Simulation summary

Q: What does rev-vdW-DF2 give for Cl$_{2}$ on O-precovered Mo(110) (half monolayer, threefold hollows, 2×1 periodicity) (coverage 0.89 per nm², reacted: split into 2 × Cl (on Mo), 1 Cl-Cl bond opened) (remark: not checked against measurements)?
A: The reactive chemisorption energy, gas-phase reference (negative = exothermic) is -4.92 eV.

Task: estimate the rev-vdW-DF2//r²SCAN+rVV10 result for bis(cyclopentadienyl)ruthenium adsorbed on ($\bar{1}$11) facet of monoclinic HfO$_{2}$ bearing 2.3 terminal and 6.9 bridging chlorine atoms per square nanometer (1.31 nm² surface unit cell) (remark: not checked against measurements; includes the strain of a crowded layer).
Answer: energy change on adsorption of the intact molecule (negative if bound) -0.45 eV

Task: estimate the scalar-relativistic r²SCAN result for an isolated neutral Zr–La atom pair (positive sign corresponds to δ+ on La, lowest electronic state obtained).
Answer: dipole moment at a separation of 1.4 Å 1.10 D, dipole moment at a separation of 1.5 Å 1.20 D, dipole moment at a separation of 1.6 Å 1.09 D, dipole moment at a separation of 1.8 Å 0.75 D, dipole moment at a separation of 2 Å 1.20 D and dipole moment at a separation of 2.2 Å 3.44 D

Q: What does ωB97M-V//ωB97X-D3(BJ) give for the gas-phase dissociation AlH2(SMe)⁺ → AlH2 + SMe⁺ (remark: not checked against measurements)?
A: The energy change on dissociation at 0 K is 4.13 eV.

Task: estimate the ωB97M-V//ωB97X-D3(BJ) result for the gas-phase dissociation HfCp2(OMe) → HfCp(OMe) + Cp (remark: not checked against measurements; spin-contaminated).
Answer: BDE(0 K) 4.32 eV

Task: estimate the r2SCAN meta-GGA result for N_C at the Si-core 30° Shockley partial in the basal plane of SiC (P6$_{3}$mc) (4H polytype, Burgers vector 1/3⟨1-100⟩, line along ⟨11-20⟩, glide plane (0001), core structure: glide set, with its core atoms paired along the line, one defect per 12.3 Å of line) (remark: this method missed its lab check in Si).
Answer: defect–dislocation binding energy at E$_{F}$ = E$_{V}$ + 0.44 eV, positive for attraction 0.25 eV and defect–dislocation binding energy at E$_{F}$ = E$_{V}$ + 2.44 eV, positive for attraction 0.25 eV

Q: What does r2SCAN meta-GGA give for a Zn atom (bonded to 4 O; 3.65 Å from the defect) at interstitial H (charge -1; as a hydroxyl; nearest metals Zn at 2.5 Å, Ga at 2.7 Å, Ga at 2.8 Å, Zn at 2.8 Å and In at 2.9 Å) in melt-quenched amorphous InGaZnO$_{4}$ (quench rate 3 K/ps) (remark: not checked against measurements; a learned potential made the glass; metals trap two of the electrons, and in HSE06 such forms are almost never as stable as charge +1; without the cell's charged background, about 0.2 eV higher per unit of positive charge; with the core hole its sign may differ)?
A: The initial-state Zn 1s binding energy relative to the average for zinc in the defect-free film is -0.23 eV and the initial-state Zn 1s core-level binding energy shift relative to the same atom in the defect-free structure is 0.08 eV.

Q: What does scalar-relativistic ωB97M-V give for an isolated neutral Zn–W atom pair (most stable electronic state found, E = 0 for the dissociated atoms) (remark: not checked against measurements)?
A: The pair interaction energy at an interatomic distance of 0.35 Å is 7795.9 eV, the pair interaction energy at an interatomic distance of 0.4 Å is 5257.1 eV, the pair interaction energy at an interatomic distance of 0.45 Å is 3676.7 eV, the pair interaction energy at an interatomic distance of 0.5 Å is 2640.3 eV, the pair interaction energy at an interatomic distance of 0.6 Å is 1407.4 eV and the pair interaction energy at an interatomic distance of 0.7 Å is 763.8 eV.

Q: What does r²SCAN ΔSCF on r²SCAN+rVV10 geometries give for a surface Ti atom (bonded to 5 N, and to N of the adsorbate; 0.1 Å below the adsorbate-free surface's top heavy atom; one of 2 alike) beside the adsorbed product of the step Hf(NMe2)4 → Hf(NMe2)3* + NMe2* on bare TiN(100) (coverage 0.86 per nm²) (remark: its lab check passed, but had no case like this; the program warned about the relaxation's electronic state; its calibration, in a metal, may not carry over; the product may have lower forms)?
A: The titanium 2p3/2 electron binding energy below the Fermi level after calibration against a single experimental peak is 454.68 eV.

Q: What does RPBE//rev-vdW-DF2 give for the reaction AlH(CH3)2* → Al(CH3)2* + H* on Al-terminated Al3Ta(110) (remark: the top lies below the separated reactants or products)?
A: The forward activation barrier from the adsorbed reactant is 0.45 eV and the transition-state energy relative to the gas-phase reactant is -0.56 eV.

Task: estimate the ωB97M-V/SMD//B3LYP-D4 result for Ge–H bond rupture by F⁻(aq) in the Ge model cluster GeH(GeH$_{3}$)$_{2}$–H (1 further explicit water, etchant at 1 mol/L, direct path with no adduct) (remark: this method missed its lab check; with so few waters the separated reactants lie too high, so the etchant seems too reactive).
Answer: complexation free energy at 25 °C (reactant complex minus separated reactants) 25.3 kJ/mol, Gibbs free energy of activation for Ge–F bond formation, Ge–H bond cleavage and H transfer at 25 °C relative to the separated reactants 149.4 kJ/mol and Gibbs free energy of the product complex relative to the separated reactants at 25 °C 28.8 kJ/mol

Q: What does CCSD(T)//ωB97X-D3(BJ) give for gaseous InFBr2 (name: dibromofluoroindium) (remark: not checked against measurements)?
A: The ionisation energy (vertical) is 11.22 eV, the ionization energy (adiabatic) is 10.71 eV, the EA_vert is 1.25 eV, the adiabatic EA is 2.41 eV and the VDE (anion) is 3.39 eV.

Task: estimate the RPBE on r²SCAN geometries result for C-site Mn in TiC (Fm$\bar{3}$m, cubic) (element-rich limits at μ$_{i}$ = μ$_{i}$(pure element) or where a vacancy formation energy reaches zero, other compounds neglected) (remark: not checked against measurements).
Answer: Mn impurity formation energy in the Ti-rich limit, referenced to bulk Mn 4.49 eV and Mn impurity formation energy in the C-rich limit, referenced to bulk Mn 4.99 eV

Q: What does r2SCAN meta-GGA give for a freestanding (100) thin film (t = 1.83 nm) of Nb (Im$\bar{3}$m) (d = 11 ML, current parallel to [001], T = 300 K) (remark: not checked against measurements)?
A: The width-normalised Sharvin conductance G$_{Sh}$/W is 28.7 G₀/nm, the G$_{ballistic}$/A is 1.22 ×10¹⁵ S/m², the ballistic conductance per area normalized to the bulk value is 0.638 and the bulk-normalized conductivity (CRTA, same τ as bulk) is 0.519.

Q: What does scalar-relativistic Hartree-Fock give for an isolated neutral Ni–Pd atom pair (most stable electronic state found, E = 0 for the dissociated atoms) (remark: not checked against measurements)?
A: The pair interaction energy at an interatomic distance of 1.3 Å is 35.52 eV, the pair interaction energy at an interatomic distance of 1.4 Å is 23.27 eV, the pair interaction energy at an interatomic distance of 1.5 Å is 14.96 eV, the pair interaction energy at an interatomic distance of 1.6 Å is 9.505 eV, the pair interaction energy at an interatomic distance of 1.8 Å is 3.514 eV and the pair interaction energy at an interatomic distance of 2 Å is 0.996 eV.

Q: What does DLPNO-CCSD(T)/CBS//B3LYP-D4 plus ωB97M-V/SMD solvation give for the aqueous-phase F⁻ attack that cleaves the Si–N bond of the SiN_x model cluster Si(NH$_{2}$)$_{3}$-N(SiH$_{3}$)$_{2}$ (3 added explicit waters, c(etchant) = 1 mol/L, along the associative path) (remark: this method missed its lab check; the change with temperature is unreliable; ωB97M-V's Si-N barriers are far below those from measured etch rates)?
A: The log10 of the Eyring rate constant per bond (s⁻¹) at 80 °C and 1 M etchant is -1.9.

Q: What does r²SCAN with spin–orbit coupling give for orthorhombic WP$_{2}$ (relaxed using the r2SCAN functional, a the shortest axis and b the longest)?
A: The ballistic-limit conductance per cross-sectional area, current crossing the (001) plane is 0.211 ×10¹⁵ S/m², the ballistic-limit conductance per cross-sectional area, current crossing the (100) plane is 0.192 ×10¹⁵ S/m², the ballistic-limit conductance per cross-sectional area, current crossing the (010) plane is 0.111 ×10¹⁵ S/m², the ballistic-limit conductance per cross-sectional area, current crossing the (110) plane is 0.188 ×10¹⁵ S/m², the ballistic-limit conductance per cross-sectional area, current crossing the (101) plane is 0.191 ×10¹⁵ S/m² and the ballistic-limit conductance per cross-sectional area, current crossing the (011) plane is 0.205 ×10¹⁵ S/m².

Q: What does HSE06 ΔSCF give for the mean line of the regular Ge atoms inside the Ge in a stack of SiO$_{2}$ on (001) germanium (remark: one small model of the interface)?
A: The difference of the Ge 2p binding energy from that of gaseous GeH4 (the solid's counted from the valence band maximum of Ge, and the gas's from the vacuum level) is -7.51 eV.

Task: estimate the RPBE//rev-vdW-DF2 result for the cleavage of one H atom from adsorbed H$_{2}$O to form OH* and H* on the Sc/Si termination of ScSi(010) (axes chosen so that c < a < b) (remark: not checked against measurements).
Answer: reaction energy with each species adsorbed separately -1.28 eV

Task: estimate the r²SCAN on HSE06 geometries result for a gold dopant on a silicon site (AuSi) in α-quartz SiO$_{2}$ (P3$_{2}$21) (charge +1, spin 1, about C1 symmetry, nucleus: Si with 4 O at 1.60 to 1.67 Å, 3.2 Å from the atom with the most spin, mean of 2 alike).
Answer: local spin population from Voronoi analysis -0.005 electrons

Q: What does HSE06 on r²SCAN+rVV10 geometries give for calcium-doped tetragonal ZrO$_{2}$ (space group P42/nmc) with Ca on 3.12% of its cation sites and compensating vacancies on 1.56% of its O sites (σ = 0, single SQS configuration, Zr$_{31}$CaO$_{63}$) (remark: not checked against measurements)?
A: The calculated electronic band gap (counting any defect levels) is 5.51 eV.

Q: What does r²SCAN+rVV10 give for GeH$_{4}$ adsorbed on Cl-terminated Si(100)-(2×1) with one Cl per dimer atom (undissociated, 0.85 molecules/nm²) (remark: not checked against measurements)?
A: The adsorption energy E$_{ads}$ (negative = exothermic) is -0.14 eV.

Q: What does r²SCAN+rVV10//rev-vdW-DF2 give for CH$_{3}$N(CH$_{3}$)CH$_{2}$CN(CH$_{2}$)CH$_{3}$/CoAl(110) with mixed Al/Co termination (remark: the same calculation in rev-vdW-DF2 missed its lab check; the slab's lower magnetic state isn't used)?
A: The formation energy taking CH$_{4}$(g), NH$_{3}$(g) and H$_{2}$(g) as reference states is 5.80 eV.

Task: estimate the harmonic transition-state theory on RPBE//rev-vdW-DF2 result for the reaction Ru(CH2CHCH2)2(cod)* + H* → Ru(CH2CHCH2)(cod)* + CH3CHCH2* on Ru(0001) (cod: 1,5-cyclooctadiene).
Answer: log10 of the site-normalized forward rate constant in s⁻¹ at unit coverages, 200 °C 2.3, log10 of the site-normalized forward rate constant in s⁻¹ at unit coverages, 300 °C 4.3, log10 of the site-normalized forward rate constant in s⁻¹ at unit coverages, 400 °C 5.8 and log10(k$_{rev}$/s⁻¹) at 300 °C, per site at unit coverages -7.8